Calculated properties

r2SCAN+rVV10 predicts that glassy Si₀.₅₇B₀.₃₁Al₀.₁₂O₀.₅₉₇N₀.₇₉₂ (remark: a learned potential made the glass) has a constant-volume specific heat (harmonic approximation, 500 K) of 1.03 kJ/(kg K) and a constant-volume specific heat (harmonic approximation, 600 K) of 1.12 kJ/(kg K).
r2SCAN meta-GGA gives melt-quenched amorphous Co₈₁Zr₁₉ (remark: a learned potential made the glass) a constant-volume specific heat (harmonic approximation, 500 K) of 0.374 kJ/(kg K) and a constant-volume specific heat (harmonic approximation, 600 K) of 0.377 kJ/(kg K).
r2SCAN+rVV10 gives glassy Si₀.₆₅Ca₀.₂₄Al₀.₁₁O₀.₉₀₆N₀.₅₃₂ (remark: a learned potential made the glass) a constant-volume specific heat (harmonic approximation, 100 K) of 0.240 kJ/(kg K), a constant-volume specific heat (harmonic approximation, 150 K) of 0.394 kJ/(kg K), a constant-volume specific heat (harmonic approximation, 200 K) of 0.523 kJ/(kg K), a constant-volume specific heat (harmonic approximation, 250 K) of 0.630 kJ/(kg K), a constant-volume specific heat (harmonic approximation, 300 K) of 0.718 kJ/(kg K) and a constant-volume specific heat (harmonic approximation, 400 K) of 0.847 kJ/(kg K).
r2SCAN meta-GGA gives amorphous Zr63Al22Cu15 (remark: a learned potential made the glass) a constant-volume specific heat (harmonic approximation, 500 K) of 0.334 kJ/(kg K) and a constant-volume specific heat (harmonic approximation, 600 K) of 0.337 kJ/(kg K).
r2SCAN+rVV10 predicts that glassy Si₁₈C₈₂ (mass density 2.303 g cm⁻³) (remark: a learned potential made the glass) has a constant-volume specific heat (harmonic approximation, 100 K) of 0.173 kJ/(kg K), a constant-volume specific heat (harmonic approximation, 150 K) of 0.335 kJ/(kg K), a constant-volume specific heat (harmonic approximation, 200 K) of 0.496 kJ/(kg K), a constant-volume specific heat (harmonic approximation, 250 K) of 0.644 kJ/(kg K), a constant-volume specific heat (harmonic approximation, 300 K) of 0.776 kJ/(kg K) and a constant-volume specific heat (harmonic approximation, 400 K) of 0.990 kJ/(kg K).
r2SCAN meta-GGA gives melt-quenched amorphous Fe₆₆B₁₈Zr₁₆ (remark: a learned potential made the glass) a constant-volume specific heat (harmonic approximation, 100 K) of 0.227 kJ/(kg K), a constant-volume specific heat (harmonic approximation, 150 K) of 0.310 kJ/(kg K), a constant-volume specific heat (harmonic approximation, 200 K) of 0.359 kJ/(kg K), a constant-volume specific heat (harmonic approximation, 250 K) of 0.389 kJ/(kg K), a constant-volume specific heat (harmonic approximation, 300 K) of 0.408 kJ/(kg K) and a constant-volume specific heat (harmonic approximation, 400 K) of 0.431 kJ/(kg K).
r2SCAN+rVV10 predicts that glassy Si₀.₅₉Al₀.₄₁O₀.₇₃₅N₀.₇₀₆ (remark: a learned potential made the glass) has a constant-volume specific heat (harmonic approximation, 500 K) of 0.979 kJ/(kg K) and a constant-volume specific heat (harmonic approximation, 600 K) of 1.04 kJ/(kg K).
r2SCAN+rVV10 predicts that amorphous Sb25Si20Ge13Se42 (remark: a learned potential made the glass) has a constant-volume specific heat (harmonic approximation, 500 K) of 0.307 kJ/(kg K) and a constant-volume specific heat (harmonic approximation, 600 K) of 0.310 kJ/(kg K).
r2SCAN+rVV10 gives glassy 59.4SiO₂-14.3La₂O₃-26.3MgO (mol%) (remark: a learned potential made the glass) a constant-volume specific heat (harmonic approximation, 100 K) of 0.219 kJ/(kg K), a constant-volume specific heat (harmonic approximation, 150 K) of 0.332 kJ/(kg K), a constant-volume specific heat (harmonic approximation, 200 K) of 0.421 kJ/(kg K), a constant-volume specific heat (harmonic approximation, 250 K) of 0.491 kJ/(kg K), a constant-volume specific heat (harmonic approximation, 300 K) of 0.547 kJ/(kg K) and a constant-volume specific heat (harmonic approximation, 400 K) of 0.627 kJ/(kg K).
r2SCAN meta-GGA gives melt-quenched amorphous Co₅₇Ni₂₇B₁₆ (remark: a learned potential made the glass; some cells are partly ordered) a constant-volume specific heat (harmonic approximation, 500 K) of 0.464 kJ/(kg K) and a constant-volume specific heat (harmonic approximation, 600 K) of 0.471 kJ/(kg K).
r2SCAN+rVV10 predicts that amorphous Hf59La32Sr9 oxynitride with 30% N (remark: a learned potential made the glass) has a constant-volume specific heat (harmonic approximation, 100 K) of 0.133 kJ/(kg K), a constant-volume specific heat (harmonic approximation, 150 K) of 0.188 kJ/(kg K), a constant-volume specific heat (harmonic approximation, 200 K) of 0.228 kJ/(kg K), a constant-volume specific heat (harmonic approximation, 250 K) of 0.256 kJ/(kg K), a constant-volume specific heat (harmonic approximation, 300 K) of 0.277 kJ/(kg K) and a constant-volume specific heat (harmonic approximation, 400 K) of 0.303 kJ/(kg K).
r2SCAN+rVV10 gives glassy Ge₅₀Si₁₁Sn₉S₃₀ (remark: a learned potential made the glass) a constant-volume specific heat (harmonic approximation, 500 K) of 0.402 kJ/(kg K) and a constant-volume specific heat (harmonic approximation, 600 K) of 0.407 kJ/(kg K).
r2SCAN+rVV10 predicts that glassy 51ZrO₂-39TiO₂-10HfO₂ (mol%) (remark: a learned potential made the glass) has a constant-volume specific heat (harmonic approximation, 500 K) of 0.577 kJ/(kg K) and a constant-volume specific heat (harmonic approximation, 600 K) of 0.597 kJ/(kg K).
r2SCAN meta-GGA gives melt-quenched amorphous Zr₅₉Ta₃₄Ni₇ (remark: a learned potential made the glass) a constant-volume specific heat (harmonic approximation, 100 K) of 0.157 kJ/(kg K), a constant-volume specific heat (harmonic approximation, 150 K) of 0.182 kJ/(kg K), a constant-volume specific heat (harmonic approximation, 200 K) of 0.193 kJ/(kg K), a constant-volume specific heat (harmonic approximation, 250 K) of 0.199 kJ/(kg K), a constant-volume specific heat (harmonic approximation, 300 K) of 0.202 kJ/(kg K) and a constant-volume specific heat (harmonic approximation, 400 K) of 0.205 kJ/(kg K).
r2SCAN+rVV10 predicts that glassy Si₁₅B₁₇N₃₈H₃₀ (mass density 1.950 g cm⁻³) (remark: a learned potential made the glass) has a constant-volume specific heat (harmonic approximation, 100 K) of 0.254 kJ/(kg K), a constant-volume specific heat (harmonic approximation, 150 K) of 0.433 kJ/(kg K), a constant-volume specific heat (harmonic approximation, 200 K) of 0.609 kJ/(kg K), a constant-volume specific heat (harmonic approximation, 250 K) of 0.775 kJ/(kg K), a constant-volume specific heat (harmonic approximation, 300 K) of 0.926 kJ/(kg K) and a constant-volume specific heat (harmonic approximation, 400 K) of 1.18 kJ/(kg K).
r2SCAN+rVV10 gives glassy Si₄₂Se₅₈ (remark: a learned potential made the glass) a constant-volume specific heat (harmonic approximation, 500 K) of 0.411 kJ/(kg K) and a constant-volume specific heat (harmonic approximation, 600 K) of 0.418 kJ/(kg K).
r2SCAN+rVV10 predicts that glassy 66SiO₂-20MgO-14GeO₂ (mol%) (remark: a learned potential made the glass; the cells have voids) has a constant-volume specific heat (harmonic approximation, 100 K) of 0.262 kJ/(kg K), a constant-volume specific heat (harmonic approximation, 150 K) of 0.407 kJ/(kg K), a constant-volume specific heat (harmonic approximation, 200 K) of 0.527 kJ/(kg K), a constant-volume specific heat (harmonic approximation, 250 K) of 0.624 kJ/(kg K), a constant-volume specific heat (harmonic approximation, 300 K) of 0.704 kJ/(kg K) and a constant-volume specific heat (harmonic approximation, 400 K) of 0.823 kJ/(kg K).
r2SCAN+rVV10 gives glassy 66Al₂O₃-34Y₂O₃ (mol%) (remark: a learned potential made the glass) a constant-volume specific heat (harmonic approximation, 500 K) of 0.743 kJ/(kg K) and a constant-volume specific heat (harmonic approximation, 600 K) of 0.776 kJ/(kg K).
r2SCAN+rVV10 gives glassy Ge₂₀As₁₉Te₆₁ (remark: a learned potential made the glass) a constant-volume specific heat (harmonic approximation, 500 K) of 0.231 kJ/(kg K) and a constant-volume specific heat (harmonic approximation, 600 K) of 0.232 kJ/(kg K).
r2SCAN+rVV10 predicts that glassy Ge₃₁Sb₃₀Se₃₄S₅ (remark: a learned potential made the glass) has a constant-volume specific heat (harmonic approximation, 500 K) of 0.280 kJ/(kg K) and a constant-volume specific heat (harmonic approximation, 600 K) of 0.282 kJ/(kg K).
r2SCAN meta-GGA gives melt-quenched amorphous Fe₇₉B₁₂Si₉ (remark: a learned potential made the glass) a constant-volume specific heat (harmonic approximation, 500 K) of 0.494 kJ/(kg K) and a constant-volume specific heat (harmonic approximation, 600 K) of 0.502 kJ/(kg K).
r2SCAN+rVV10 predicts that glassy Si₀.₆₇Al₀.₃₃O₀.₉₅₆N₀.₅₈₆ (remark: a learned potential made the glass) has a constant-volume specific heat (harmonic approximation, 500 K) of 0.977 kJ/(kg K) and a constant-volume specific heat (harmonic approximation, 600 K) of 1.04 kJ/(kg K).
r2SCAN+rVV10 gives glassy 64ZrO₂-36TiO₂ (mol%) (remark: a learned potential made the glass) a constant-volume specific heat (harmonic approximation, 100 K) of 0.191 kJ/(kg K), a constant-volume specific heat (harmonic approximation, 150 K) of 0.309 kJ/(kg K), a constant-volume specific heat (harmonic approximation, 200 K) of 0.401 kJ/(kg K), a constant-volume specific heat (harmonic approximation, 250 K) of 0.469 kJ/(kg K), a constant-volume specific heat (harmonic approximation, 300 K) of 0.519 kJ/(kg K) and a constant-volume specific heat (harmonic approximation, 400 K) of 0.582 kJ/(kg K).
r2SCAN+rVV10 predicts that amorphous Ge24Te44S32 (remark: a learned potential made the glass; the alloy has partly unmixed) has a constant-volume specific heat (harmonic approximation, 100 K) of 0.198 kJ/(kg K), a constant-volume specific heat (harmonic approximation, 150 K) of 0.236 kJ/(kg K), a constant-volume specific heat (harmonic approximation, 200 K) of 0.257 kJ/(kg K), a constant-volume specific heat (harmonic approximation, 250 K) of 0.269 kJ/(kg K), a constant-volume specific heat (harmonic approximation, 300 K) of 0.277 kJ/(kg K) and a constant-volume specific heat (harmonic approximation, 400 K) of 0.285 kJ/(kg K).
r2SCAN meta-GGA predicts that melt-quenched amorphous Fe₇₆B₁₂Co₁₂ (remark: a learned potential made the glass) has a constant-volume specific heat (harmonic approximation, 500 K) of 0.469 kJ/(kg K) and a constant-volume specific heat (harmonic approximation, 600 K) of 0.475 kJ/(kg K).
r2SCAN meta-GGA predicts that amorphous Fe82B12Co6 (remark: a learned potential made the glass) has a constant-volume specific heat (harmonic approximation, 100 K) of 0.234 kJ/(kg K), a constant-volume specific heat (harmonic approximation, 150 K) of 0.329 kJ/(kg K), a constant-volume specific heat (harmonic approximation, 200 K) of 0.383 kJ/(kg K), a constant-volume specific heat (harmonic approximation, 250 K) of 0.415 kJ/(kg K), a constant-volume specific heat (harmonic approximation, 300 K) of 0.435 kJ/(kg K) and a constant-volume specific heat (harmonic approximation, 400 K) of 0.458 kJ/(kg K).
r2SCAN+rVV10 gives glassy 78Al₂O₃-22P₂O₅ (mol%) (remark: a learned potential made the glass) a constant-volume specific heat (harmonic approximation, 500 K) of 0.991 kJ/(kg K) and a constant-volume specific heat (harmonic approximation, 600 K) of 1.05 kJ/(kg K).
r2SCAN+rVV10 gives glassy 30.7Al₂O₃-51HfO₂-18.3SiO₂ (mol%) (remark: a learned potential made the glass) a constant-volume specific heat (harmonic approximation, 100 K) of 0.145 kJ/(kg K), a constant-volume specific heat (harmonic approximation, 150 K) of 0.232 kJ/(kg K), a constant-volume specific heat (harmonic approximation, 200 K) of 0.306 kJ/(kg K), a constant-volume specific heat (harmonic approximation, 250 K) of 0.365 kJ/(kg K), a constant-volume specific heat (harmonic approximation, 300 K) of 0.411 kJ/(kg K) and a constant-volume specific heat (harmonic approximation, 400 K) of 0.474 kJ/(kg K).
r2SCAN meta-GGA predicts that melt-quenched amorphous Co₆₉Fe₁₇Ta₁₄ (remark: a learned potential made the glass; some cells are partly ordered) has a constant-volume specific heat (harmonic approximation, 500 K) of 0.321 kJ/(kg K) and a constant-volume specific heat (harmonic approximation, 600 K) of 0.323 kJ/(kg K).
r2SCAN+rVV10 predicts that amorphous Si58B32P10 oxide (remark: a learned potential made the glass; the cells have voids) has a constant-volume specific heat (harmonic approximation, 500 K) of 1.03 kJ/(kg K) and a constant-volume specific heat (harmonic approximation, 600 K) of 1.10 kJ/(kg K).
r2SCAN+rVV10 predicts that glassy Ge₁₄Te₃₆S₂₅Se₂₅ (remark: a learned potential made the glass) has a constant-volume specific heat (harmonic approximation, 100 K) of 0.204 kJ/(kg K), a constant-volume specific heat (harmonic approximation, 150 K) of 0.241 kJ/(kg K), a constant-volume specific heat (harmonic approximation, 200 K) of 0.261 kJ/(kg K), a constant-volume specific heat (harmonic approximation, 250 K) of 0.272 kJ/(kg K), a constant-volume specific heat (harmonic approximation, 300 K) of 0.279 kJ/(kg K) and a constant-volume specific heat (harmonic approximation, 400 K) of 0.287 kJ/(kg K).
r2SCAN+rVV10 predicts that amorphous Zr47La28Y25 oxide (remark: a learned potential made the glass) has a constant-volume specific heat (harmonic approximation, 500 K) of 0.473 kJ/(kg K) and a constant-volume specific heat (harmonic approximation, 600 K) of 0.486 kJ/(kg K).